At the DFT-r2SCAN level, Lu$_4$(Te$_4$O$_{10}$)(SO$_4$)$_4$ [P-1, #2] shows a 5d orbital population per Lu atom (occupied states) of 1.2, an occupied Lu 5d band center relative to the valence band maximum of -3.65 eV, a 4f orbital population per Lu atom (occupied states) of 14, an occupied Lu 4f band center relative to the valence band maximum of -1.75 eV, a 5s orbital population per Te atom (occupied states) of 1.4 and an occupied Te 5s band center relative to the valence band maximum of -7.66 eV.